[DFT-PBE] Mo2S4Se4SnTa in #156 (remark: doubtful: it includes the strain energy of another functional's geometry): energy of mixing from TaMo2SnS8 and TaMo2SnSe8 in the P-6m2 structure = 3.521 meV/atom